{"compound": "Mg₁₄NbSn", "space_group": "Amm2", "method": "DFT-r2SCAN", "mean Bader atomic volume of magnesium [Å³]": 16.7, "mean Bader atomic volume of niobium [Å³]": 61.7, "mean Bader atomic volume of tin [Å³]": 45.1}